Simulation summary

When Ni3Au3Sn2 (Pm) (+1% (001) biaxial strain, out-of-plane dimension fixed) is calculated with PBE (remark: doubtful: the average over energy may be far from the value at the Fermi level itself, and can even change the other way), the mean density of states in a window of roughly ±0.2 eV centred on EF is 0.600 states/eV per atom.
When MgCdZn2O4 (P3m1) (-1% uniaxial strain parallel to [11-20]) is calculated with PBE, the atomic volume is 13.4 Å³/atom.
When MgZnFe4O8 (R3m) is calculated with r²SCAN, the net spin moment is 0.71 μB/atom. In experiments on Mg0.5Zn0.5Fe2O4 (alloy, Fd-3m), the saturation moment per atom is 0.7 μB.
When ZrGeSiO6 (P2) (at p = 10 GPa) is calculated with PET-OMat-S (machine-learned potential), the atomic volume is 16.6 Å³/atom.
We ran PBEsol on Sr2HfZrO6 (I4/m) and found that its atomic volume is 13.6 Å³/atom.
We ran PBE+D3(BJ) on HfSnS3Se (Cm) (+2% biaxial strain in the (001) plane) and found that its atomic volume is 23.7 Å³/atom.
When TaNb3Se8 (P2/m) (+1% biaxial strain in the (100) plane) is calculated with SevenNet-l3i5 (machine-learned potential), the atomic volume is 22.7 Å³/atom.
When HgZn4Se4Te (Imm2) is calculated with PBE, the electron band mass is 0.05 m0.